Crystal; System; Theory; Remark; Result
amorphous InZnO_x (In/Zn = 5/1); "O atom (neighbours In at 2.09 Å (which has 5 O), In at 2.12 Å (6 O), In at 2.20 Å (5 O), In at 2.39 Å (5 O); 2.7 Å from the defect) at interstitial H (charge -1; as H on metal; nearest metals In at 1.8 Å, In at 2.3 Å, In at 2.4 Å, In at 3.6 Å and In at 3.7 Å)"; HSE06 on r2SCAN geometries; "such values missed their lab check; a learned potential made the glass; usually not the lowest form at this charge; includes a lasting rearrangement of the glass"; "¹⁷O NMR quadrupolar coupling parameter C_Q -1.53 MHz; ηQ 0.89"
amorphous In-Ga-Zn oxide (In:Ga:Zn = 1:3:6); "O atom (of a hydroxyl; neighbours Zn at 1.98 Å (which has 4 O), Zn at 2.15 Å (5 O), In at 2.33 Å (6 O); H at 0.983 Å; 0.98 Å from the defect) at interstitial H (charge +1; as a hydroxyl; nearest metals Zn at 2.4 Å, Zn at 2.4 Å, Zn at 2.5 Å, In at 2.8 Å and Ga at 2.8 Å)"; HSE06 on r2SCAN geometries; "such values missed their lab check; a learned potential made the glass; includes a lasting rearrangement of the glass"; "¹⁷O NMR quadrupolar coupling parameter C_Q -5.11 MHz; ηQ 0.68"
amorphous oxide with a metal composition of In:Ga:Zn = 1:3:2; "O atom (bonded to 2 Ga and 1 Zn; 3.85 Å from the defect) at an O vacancy holding one H (charge +1; as H on metal; the missing O was bonded to 3 Ga; nearest metals Ga at 1.8 Å, Ga at 1.8 Å, Ga at 3.3 Å, Ga at 3.4 Å and Ga at 3.4 Å)"; HSE06 on r2SCAN geometries; "such values missed their lab check; a learned potential made the glass"; ¹⁷O NMR quadrupolar coupling parameter C_Q 5.61 MHz
amorphous GaZnO_x (Ga/Zn = 1/1); O atom (bonded to 2 Ga and 1 Zn at 1.84 to 1.93 Å), undefected host, quenched structure no. 7; HSE06 on r2SCAN geometries; "such values missed their lab check; a learned potential made the glass"; ¹⁷O NMR quadrupolar coupling parameter C_Q 4.71 MHz
amorphous oxide with a metal composition of In:Ga:Zn = 3:2:1; "O atom (bonded to 2 In and 1 Ga; 3.57 Å from the defect) at interstitial H (charge -1; as H on metal; nearest metals Ga at 1.6 Å, Ga at 2.9 Å, In at 3.0 Å, Zn at 3.5 Å and Ga at 3.5 Å)"; HSE06 on r2SCAN geometries; "such values missed their lab check; a learned potential made the glass; usually not the lowest form at this charge"; ¹⁷O NMR quadrupolar coupling parameter C_Q 4.57 MHz
amorphous In-Ga-Zn oxide (In:Ga:Zn = 2:1:2); O atom (bonded to 1 In, 1 Ga and 2 Zn at 1.96 to 2.18 Å), defect-free, quenched sample 5; r2SCAN meta-GGA; "such values missed their lab check; a learned potential made the glass"; "¹⁷O NMR quadrupolar coupling parameter C_Q -1.94 MHz; ηQ 0.75"
amorphous oxide with a metal composition of In:Ga:Zn = 1:2:1; "O atom (bonded to 1 In and 2 Ga; 2.88 Å from the defect) at interstitial H (charge -1; as H on metal; nearest metals Ga at 1.6 Å, Zn at 2.2 Å, Zn at 2.6 Å, Ga at 3.1 Å and Ga at 3.2 Å)"; LAK on r2SCAN geometries; "such values missed their lab check; a learned potential made the glass; usually not the lowest form at this charge; includes a lasting rearrangement of the glass"; ¹⁷O NMR quadrupolar coupling parameter C_Q 5.50 MHz
amorphous GaZnO_x (Ga/Zn = 2/1); O atom (bonded to 3 Ga at 1.83 to 1.89 Å), undefected host, quenched structure no. 6; HSE06 on r2SCAN geometries; "such values missed their lab check; a learned potential made the glass"; ¹⁷O NMR quadrupolar coupling parameter C_Q 4.93 MHz